DFT results

crystal & functional & remark & result \\
\hline
Mo(NH$_3$)Br$_3$* rearrangement to Mo(HBr)(NH$_2$)Br$_2$* over Mo/N-terminated β-Mo$_2$N(001) & harmonic transition-state theory on RPBE//rev-vdW-DF2 & the barrier may be far too high, as the path may not begin at the reactant's lowest pose; only an estimate, as no saddle converged & log10(k$_1$/s⁻¹), forward step, T = 200 °C -2.1; log10(k$_1$/s⁻¹), forward step, T = 300 °C 0.7; log10(k$_1$/s⁻¹), forward step, T = 400 °C 2.8; log10 k$_b$(300 °C) in s⁻¹, backward reaction 11.3 \\
splitting of surface-bound Ta(HBr)NBr$_2$ into surface-bound TaNBr$_2$ and HBr on the nitrogen-terminated (10-11) face of the epsilon phase of TaN & harmonic transition-state theory on rev-vdW-DF2 & this method missed its lab check on barriers; no saddle, as the path falls straight to the products & log10(k$_1$/s⁻¹), forward step, T = 200 °C 12.3; log10(k$_1$/s⁻¹), forward step, T = 300 °C 12.3; log10(k$_1$/s⁻¹), forward step, T = 400 °C 12.3; log10 of the reverse rate constant in s⁻¹ at 300 °C, per site at unit coverages 6.1 \\